Calculated properties

At the r2SCAN ΔSCF on r2SCAN+rVV10 geometries level, a surface Ru atom (bonded to 6 Al and 4 Ru, and to S of the adsorbate; 0.1 Å above the adsorbate-free surface's top heavy atom) beside reacted EtSH (split into C2H5S (on Ru) and H (on Ru)) on bare (110) face of RuAl (adsorbate coverage of 1.00 per nm²) (remark: its lab check passed, but had no case like this; its calibration, in a metal, may not carry over; other products may be lower) shows a Ru 3d5/2 binding energy (referenced to the Fermi level, calibrated to one measured line) of 279.00 eV.

At the RPBE ΔSCF on r2SCAN+rVV10 geometries level, a surface Ru atom (bonded to 9 Ru, and to N of the adsorbate; 0.2 Å above the adsorbate-free surface's top heavy atom) beside the adsorbed product of the step SiH3(NiPr2) → SiH3* + NiPr2* on clean Ru(0001) (adsorbate coverage of 0.99 per nm²) (remark: its lab check passed, but had no case like this; the product may have lower forms) shows a Ru 3d5/2 binding energy (referenced to the Fermi level, calibrated to one measured line) of 280.05 eV and a Ru 3d5/2 chemical shift referenced to the substrate's own Ru 3d5/2 line of 0.05 eV.